Calculated properties

| Crystal | Space group | Functional | Result |
|---|---|---|---|
| C3H9BF3P | P2_1/m, monoclinic | r2SCAN+rVV10 | electron mass (at 4° from c) 0.90 m_e; electron mass (along b) 1.8 m_e; electron mass (at 4° from the normal to the bc plane) 4.3 m_e |
| SrCu2Se2 | Fddd, orthorhombic | r2SCAN | electron mass (along b) 0.14 m_e; electron mass (along a) 0.16 m_e; electron mass (along c) 0.17 m_e |
| C8H9NO5S | P-1, triclinic | r2SCAN+rVV10 | electron mass (at 13° from the normal to the bc plane) 1.7 m_e; electron mass (at 9° from c) 3.6 m_e; electron mass (at 16° from b) 4.5 m_e |
| CsSr2TaO5 | Immm, orthorhombic | r2SCAN | electron mass (along a) 0.93 m_e; electron mass (along c) 1.6 m_e; electron mass (along b) 3.5 m_e |
| CuMoF6 | P-1, triclinic | r2SCAN+U | electron mass (at 2° from [101]) 6.3 m_e; electron mass (at 9° from the normal to the ac plane) 11 m_e; electron mass (at 10° from [10−1]) 47 m_e |
| Fr2KH3 | Immm, orthorhombic | r2SCAN+rVV10 | electron mass (along a) 0.39 m_e; electron mass (along b) 0.47 m_e; electron mass (along c) 0.56 m_e |
| Li2GaAlSe4 | I-4 | r2SCAN | electron mass (in the ab plane) 0.34 m_e; electron mass (along c) 0.38 m_e |
| EuHgBr2 | R-3m, rhombohedral | r2SCAN+rVV10 | electron mass (in the ab plane) 0.60 m_e; electron mass (along c) 50 m_e |
| TlAg2UCl8 | P-1, triclinic | r2SCAN+U | electron mass (at 18° from the normal to the ab plane) 10 m_e; electron mass (at 4° from the normal to the bc plane) 20 m_e |
| K3H2I | P-3m1, trigonal | r2SCAN+rVV10 | electron mass (in the ab plane) 0.57 m_e; electron mass (along c) 0.61 m_e |
| C8H6Br2HgN4 | P2_1/c, monoclinic | r2SCAN+rVV10 | electron mass (along b) 1.6 m_e; electron mass (along [101]) 4.5 m_e |
| Sr2TbCu2GaO7 | Ima2 | r2SCAN | electron mass (along c) 0.69 m_e; electron mass (along b) 0.70 m_e; electron mass (along a) 43 m_e |
| SrNiOS | P4/nmm, tetragonal | r2SCAN | electron mass (in the ab plane) 4.6 m_e; electron mass (along c) 0.70 m_e |
| C11H11BrN2O2 | P2_1, monoclinic | r2SCAN+rVV10 | electron mass (along a) 1.0 m_e; electron mass (along b) 5.8 m_e; electron mass (normal to the ab plane) 24 m_e |
| HgTcO4Cl | C2/m | r2SCAN+rVV10 | electron mass (at 7° from a) 2.0 m_e; electron mass (at 7° from the normal to the ab plane) 4.8 m_e; electron mass (along b) 6.9 m_e |
| C14H20N6NiS4 | P-1, triclinic | r2SCAN+rVV10 | electron mass (along b) 2.7 m_e |
| C26H28O4 | P-1, triclinic | r2SCAN+rVV10 | electron mass (at 27° from the normal to the ac plane) 2.8 m_e; electron mass (at 5° from [10−1]) 9.4 m_e |
| BaHg(SeO4)2 | R-3 | r2SCAN | electron mass (in the ab plane) 0.48 m_e; electron mass (along c) 0.59 m_e |
| Tl4YNp3Se8 | R-3m | r2SCAN+rVV10 | electron mass (in the ab plane) 0.70 m_e; electron mass (along c) 3.4 m_e |
| CuFe2Rh3S8 | R3m, rhombohedral | r2SCAN | electron mass (in the ab plane) 2.5 m_e; electron mass (along c) 1.5 m_e |
| AuRhF6 | R-3 | r2SCAN | electron mass (in the ab plane) 3.5 m_e; electron mass (along c) 1.4 m_e |
| Ba2CuIrO6 | I4/m | r2SCAN | electron mass (in the ab plane) 1.2 m_e; electron mass (along c) 13 m_e |
| CsTlCuCl6 | C2, monoclinic | r2SCAN+rVV10 | electron mass (at 2° from [101]) 6.8 m_e; electron mass (along b) 8.7 m_e; electron mass (at 5° from [10−1]) 33 m_e |
| Eu2SF2 | P-3m1 | r2SCAN | electron mass (in the ab plane) 0.91 m_e; electron mass (along c) 0.82 m_e |
| C10H22O4 | P2_1/c, monoclinic | r2SCAN+rVV10 | electron mass (along [101]) 2.1 m_e; electron mass (along b) 4.2 m_e; electron mass (at 9° from [10−1]) 7.1 m_e |
| CsLiHgS2 | Cmme, orthorhombic | r2SCAN+rVV10 | electron mass (along b) 0.47 m_e; electron mass (along a) 0.56 m_e; electron mass (along c) 0.61 m_e |
| MgB7 (magnesium heptaboride) | Imma, orthorhombic | r2SCAN | electron mass (along b) 0.38 m_e; electron mass (along a) 0.63 m_e; electron mass (along c) 1.7 m_e |
| C18H26K2N2O4S4 | P-1 | r2SCAN+rVV10 | electron mass (at 8° from [101]) 1.9 m_e; electron mass (at 20° from [1−1−1]) 9.3 m_e; electron mass (at 13° from [110]) 19 m_e |
| Cs2MgH4 | I4/mmm, tetragonal | r2SCAN | electron mass (in the ab plane) 0.47 m_e; electron mass (along c) 0.45 m_e |
| Li2DyIO6 | R-3 | r2SCAN | electron mass (in the ab plane) 1.2 m_e; electron mass (along c) 0.72 m_e |
| Fr3PtO4 | I4/mmm, tetragonal | r2SCAN | electron mass (in the ab plane) 3.1 m_e; electron mass (along c) 21 m_e |
| Sr2LaAgTe4 | P2/m, monoclinic | r2SCAN+rVV10 | electron mass (along b) 0.31 m_e; electron mass (along [101]) 0.31 m_e; electron mass (along [10−1]) 6.0 m_e |